DFT results

Calculations on cubic perovskite PbSnO3 (space group Pm-3m) with PBEsol yield a B0 of 165 GPa. Calculations on KAlMo2O8 (space group P-3m1) (+2.4% biaxial strain in the (0001) plane, other dimensions held) with PBE yield a nearest-neighbor distance averaged over all atoms of 1.890 angstrom, a minimum distance from K to its nearest neighbors of 3.017 angstrom and a maximum first-shell K–neighbour separation r_max of 3.895 angstrom.